Calculations on aluminum incorporated on the silicon sublattice in α-quartz SiO2 [No. 154] (charge +1, spin 1, about C2 symmetry, nucleus: Si with 4 O at 1.60 to 1.63 Å, 3.87 Å from the atom with the most spin, mean of 2 alike) with r2SCAN on HSE06 geometries (remark: HSE06, which gave the structure, may spread the hole too far; the isotropic part lacks core polarization) yield an isotropic ²⁹Si hyperfine coupling a of 2.78 MHz and an axial ²⁹Si hyperfine coupling b (A∥ = a + 2b) of -0.22 MHz.